First-principles data

Compound & Case & Theory & Remark & Average BEC of Al along a [e] & Average Al Born charge Z* parallel to b [e] & Mean aluminum Born dynamical charge along c [e] & Average BEC of Ti along a [e] & Average Ti Born charge Z* parallel to b [e] & Mean titanium Born dynamical charge along c [e] \\
\hline
rutile TiO2 with 2 Al for Ti and 1 O vacancy in 16 formula units & lowest arrangement found, (110) film at 0% biaxial strain, space group Fmm2, the ideal rutile cell's axes a ≤ b & PBEsol on r2SCAN+rVV10 geometries & not checked against measurements; for one orientation of the dopants & 3.92 & 3.92 & 3.47 & 5.50 & 5.50 & 7.13 \\
rutile TiO$_2$ with 1 Al_Ti and 1 H_i per 8-f.u. cell & lowest arrangement found, stress-free, space group P1, the ideal rutile cell's axes a ≤ b & PBEsol on r2SCAN+rVV10 geometries & not checked against measurements & 3.59 & 3.53 & 3.88 & 5.72 & 5.89 & 6.93 \\